DFT-PBEsol run on Sc2Mn2CoAl in C2/m finished: mean interatomic distance between manganese and its 6 nearest neighbouring atoms = 2.447 Å